First-principles data

We ran r²SCAN on a Zn atom (bonded to 4 O; 2.80 Å from the defect) at interstitial H (charge +1; as a hydroxyl; nearest metals Zn at 2.5 Å, Ga at 2.5 Å, Ga at 2.5 Å, Ga at 2.6 Å and Zn at 2.8 Å) in amorphous Ga-Zn oxide (Ga:Zn = 1:1) (remark: such values missed their lab check; a learned potential made the glass; includes a lasting rearrangement of the glass) and found that its ⁶⁷Zn quadrupole coupling C_Q (eQV_zz/h) is -12.1 MHz and its ηQ is 0.81.
When a Zr atom (bonded to 4 N, and to N of the surface) of intact adsorbed Zr(NEtMe)4 on TaN(100) (cubic, clean, distorted) (surface coverage 0.65 nm⁻²) is calculated with r2SCAN on r2SCAN+rVV10 geometries (remark: the thin slab distorts; the surface is metastable, as it has a lower form), the ground-state q_Bader(Zr) is 2.27 e, the QTAIM charge of Zr in the presence of the core hole, including the hole's charge is 1.93 e and the number of electrons gained by the adsorbate on core-hole formation from Bader analysis, which overestimates the charge transfer is 1.15.
When metallic rhodium (Fm-3m, cubic) (one-dimensional strain normal to (110), laterally clamped) is calculated with r²SCAN (remark: run without spin, though a magnetic state lies lower at the highest stress; past the first instability in r2SCAN), the normal stress σ along the in-plane [001] direction at the highest point of the stress-strain curve (σ > 0 in tension) is 35.4 GPa, the tension-positive in-plane direct stress at right angles to [001] at the highest stress reached is 26.3 GPa, the smallest rhodium–rhodium separation at maximum stress between atoms that were neighbours at zero strain is 2.69 angstrom and the max. Rh-Rh interatomic distance at max. stress (zero-strain neighbor list) is 3.90 angstrom.
We ran PBEsol ΔSCF on r2SCAN+rVV10 geometries on an N atom (bonded to 2 C, and to Ga of the surface) of intact adsorbed pyridine on clean In0.5Ga0.5As(110) slab (surface coverage 0.69 nm⁻²) (remark: not checked against measurements; the alloy is an ordered stand-in; less sure, as electrons probably drifted into a level that the hole pulls down) and found that its N 1s XPS binding-energy shift relative to N bonded to 2 C in gas-phase py is 0.04 eV.
When ruthenium monosilicide (Pm-3m, cubic) (one-dimensional strain normal to (110), laterally clamped) is calculated with r²SCAN (remark: past the first instability in r2SCAN), the smallest silicon–silicon separation at maximum stress between atoms that were neighbours at zero strain is 2.91 angstrom and the max. Si-Si interatomic distance at max. stress (zero-strain neighbor list) is 3.23 angstrom.
When Hf(NMe2)4 adsorbed on bare 4H-SiC(11-20) (coverage 0.93 per nm², intact) is calculated with RPBE-D3//r2SCAN+rVV10 (remark: the same calculation in r2SCAN+rVV10 missed its lab check; partly dissociated, with a bond stretched by over 18%), the adsorption energy E_ads (negative = exothermic) is -4.95 eV.
When the product complex of the gas-phase protolysis Ru(dmpd)2 + CH3OH → Ru(CH3O)(dmpd) + Hdmpd (singlet; Hdmpd: 2,4-dimethyl-1,3-pentadiene, dmpd: 2,4-dimethylpentadienyl) is calculated with ωB97X-D3(BJ), the Ru–C distance (bond broken in the reaction) is 2.18 angstrom, the MBO of the Ru–C bond that breaks in the reaction is 2.17, the H–O distance (bond broken in the reaction) is 2.04 angstrom, the MBO of the H–O bond that breaks in the reaction is 0.03, the ruthenium–oxygen distance for the bond that the reaction forms is 2.07 angstrom and the Mayer bond order (MBO) of the Ru–O bond created during the reaction is 0.64.
When a Zn atom (bonded to 4 O; 3.24 Å from the defect) at an O vacancy with one H 2.4 Å away (charge -1; as H on metal; the missing O was bonded to 1 In and 3 Zn; the metals nearest to the vacant site are In at 1.7 Å, Zn at 1.8 Å, Zn at 2.0 Å, Zn at 2.3 Å and In at 3.3 Å) in amorphous In-Zn mixed oxide with a molar In-to-Zn ratio of 1:3 is calculated with LAK on r2SCAN geometries (remark: such values missed their lab check; a learned potential made the glass; it may ionize in a larger cell; metals trap two of the electrons, and in HSE06 such forms are almost never as stable as charge +1; the sign means little, as η is near 1), the ⁶⁷Zn quadrupole coupling C_Q (eQV_zz/h) is 12.4 MHz.
We ran rev-vdW-DF2 on the reaction Zr(N(CH3)2)3(Cp)* → Zr(cyclo[CCHCHCHCH])(N(CH3)2)3* + H* on Al-terminated D023-ZrAl3(110) (remark: this method missed its lab check) and found that its activation energy from the adsorbed reactant is 1.08 eV and its ETS − E(gas-phase reactant) is -0.55 eV.
When interstitial F next to interstitial H in wurtzite GaN (P63mc) (net spin 1 μB at charge +1 and 0 μB at charge 0, in a metastable form at charge 0) is calculated with HISS (remark: the same atoms are lower as another defect), the generalised configuration coordinate offset ΔQ between the +1 and 0 charge states is 5.27 amu^½ Å and the ΔR_max between charge states +1 and 0 is 0.56 angstrom.
We ran HSE on Pb at the Hf position in monoclinic hafnium dioxide (charge -1, spin 1/2, about C1 symmetry, nucleus: O with 3 Hf at 2.12 to 2.21 Å and 1 Pb at 2.40 Å, 2.4 Å from the atom with the most spin) (remark: this charge is never the stable one) and found that its smallest-magnitude principal value of the ¹⁷O hyperfine tensor is -22.4 MHz, its oxygen-17 hyperfine interaction tensor eigenvalue with the middle absolute value is -22.5 MHz, its largest-magnitude principal value of the ¹⁷O hyperfine tensor is -53.3 MHz and its core correction A1c to the ¹⁷O Fermi-contact hyperfine coupling is 8.16 MHz.
We ran HSE06 ΔSCF on r2SCAN+rVV10 geometries on a Si atom (bonded to 2 N and 2 C) of intact adsorbed SiMe2(NMe2)2 on In2O3(111) (bixbyite, clean surface) (surface coverage 0.56 nm⁻²) (remark: its lab check passed, but had no case like this) and found that its Si 2p3/2 core-level binding energy (CLBE, from the surface's pre-adsorption vacuum level, aligned to one measured peak) is 107.12 eV.